We ran r2SCAN+rVV10 on a-GaGeSe (atomic ratio Ga:Ge:Se = 16:45:39) (remark: a learned potential made the glass; this method failed its lab check; its conductivities tend to be low) and found that its Allen-Feldman thermal conductivity (600 K) is 0.264 W/(m K).
When a-Si–Ba–Y–O–N (26.7 at.% Si, 7.6 at.% Ba, 3.8 at.% Y, 51.9 at.% O and 9.9 at.% N) is calculated with r2SCAN+rVV10 (remark: a learned potential made the glass; this method failed its lab check; its conductivities tend to be low), the Allen-Feldman thermal conductivity (600 K) is 0.772 W/(m K).